Calculated properties

GGA-PBEsol predicts that iron dioxide (space group Fd-3m, no. 227) has a N(E) within ~0.4 eV of E_F of 0.717 states/eV per atom, a spin polarization around the Fermi energy of -99.37 % and a highest spin moment of any atom of 1.810 μB.
PBEsol+SOC predicts that S1 Se6 Te1 Ti4 (space group P3m1, no. 156) (at the lattice parameters of Hf4SSe6Te) (remark: doubtful) has a N(E) within ~0.4 eV of E_F of 0.379 states/eV per atom.